First-principles data

DFT-PBEsol predicts that the Ta$_{Ti}$ defect in TiV$_5$W$_2$ (I4/mmm, no. 139) (1 in every 4 substituted) has an average DOS within approximately ±0.4 eV of the Fermi level of 1.352 states/eV per atom.
DFT (LDA) predicts that Co3Se4 (I41/amd) has an average DOS within approximately ±0.4 eV of the Fermi level of 0.723 states/eV per atom.